We ran r2SCAN on bismuth orthovanadate (Cmc2₁) and found that its ΔE_f is -2.0 eV/atom.
When Ca₁₀Al₆Si₁₃N₃₀ (P1) is calculated with r2SCAN, the ΔE_f is -1.4 eV/atom.
When Ba₉B₆₀O₂₀ (C2) is calculated with r2SCAN, the ΔE_f is -1.3 eV/atom.
We ran r2SCAN on Fe2BeSi (I4/mmm) and found that its ΔE_f is -0.2 eV/atom.